DFT results

crystal & experiment & method & remark & result \\
\hline
defect chalcopyrite Ga2ZnTe4 & density 5.67 g/cm³ (defect chalcopyrite, structure uncertain) & r2SCAN+rVV10 & - & density 5.64 g/cm^3; energy above the convex hull of competing phases -17 meV atom⁻¹; crystal binding energy relative to isolated atoms 2.98 eV per atom \\
1L-SnS/1L-ZrNBr & - & r2SCAN+rVV10 & - & E_bind 14.6 meV/Å²; interface spacing 3.50 Å; interface dipole 0.0944 eV \\
perovskite GdGaO3 (001)/trigonal CaMg2Bi2 (10-11) & - & r2SCAN+rVV10 & - & separation work 1.03 J/m²; minimum distance across the interface d_min 1.95 Å; interface dipole -0.895 eV \\
PtTe2 on Mo0.5W0.5Te2 & - & HSE06 with r2SCAN's spin-orbit shift & - & computed band gap of the bottom layer 1.29 eV; computed band gap of the top layer 0.646 eV \\
C49 ZrSi2 (021)/cubic KMgF3 (110), lattice match 2 & - & r2SCAN+rVV10 & this method failed a lab check: work of separation & separation work 0.468 J/m² \\
Pnnm FeP2(101) on F-43m ZnSe(100) & - & r2SCAN+rVV10 with HSE06 band edges & - & hole barrier from the film into the substrate 0.442 eV; electron barrier from the substrate into the film -0.285 eV \\
P4/mmm TiAl(101) on Pca21 ZrO2(110), fit 2 & - & r2SCAN+rVV10 & - & minimum distance across the interface d_min 1.90 Å; interface dipole 1.74 eV \\
hexagonal Na3As (10-10)/tetragonal Zr3GeO8 (103) & - & r2SCAN+rVV10 & - & separation work 1.37 J/m²; minimum distance across the interface d_min 2.18 Å; interface dipole -2.27 eV \\